Calculated properties

DFT-r2SCAN predicts that polar orthorhombic (space group No. 29, Pca2_1) ZrO₂ containing V on 12.5% of cation sites and compensating cation-site vacancies on 3.12% of cation sites (fully relaxed, one Zr₂₇V₄O₆₄ SQS, uniform shift-across (SA) switching path through Pbcm, O passing through the cation planes) (remark: not checked against measurements) has a switching barrier of 152.3 meV per formula unit, an energy of the reversed state relative to the start, with the dopants left in place of 8.5 meV per formula unit and a spontaneous polarization (half the charge switched along c) of 81.6 μC/cm². DFT-r2SCAN predicts that polar orthorhombic ZrO₂ doped with 6.25% Y (cation-site basis) with both compensating (1.56%) and uncompensated (3.12%) vacancies on the O sites (zero external stress, single Zr₃₀Y₂O₆₁ SQS cell, concerted ferroelectric switching via tetragonal geometry) (remark: not checked against measurements) has a switching barrier of 46.9 meV per formula unit, an energy of the reversed state relative to the start, with the dopants left in place of 33.4 meV per formula unit and a spontaneous polarization (half the charge switched along c) of 46.3 μC/cm².